AsK2Tl [Pbcm] was studied in r2SCAN+rVV10, where its mean net atomic charge of K from Bader analysis equals 0.74 e, its mean net atomic charge of Tl from Bader analysis equals -0.17 e and its mean net atomic charge of As from Bader analysis equals -1.32 e.
Within r2SCAN meta-GGA, Pd2ScSi [Pnma] is found to have a mean net atomic charge of Sc from Bader analysis of 1.67 e, a mean net atomic charge of Pd from Bader analysis of -0.92 e and a mean net atomic charge of Si from Bader analysis of 0.17 e.
NaO3RaTl [C2/c] was studied in r2SCAN meta-GGA, where its mean net atomic charge of Na from Bader analysis equals 0.86 e, its mean net atomic charge of Tl from Bader analysis equals 1.38 e, its mean net atomic charge of Ra from Bader analysis equals 1.60 e and its mean net atomic charge of O from Bader analysis equals -1.28 e.
EuNpO3 [Pnma] was studied in r2SCAN+U, where its mean net atomic charge of Eu from Bader analysis equals 1.64 e, its mean net atomic charge of Np from Bader analysis equals 2.41 e and its mean net atomic charge of O from Bader analysis equals -1.35 e.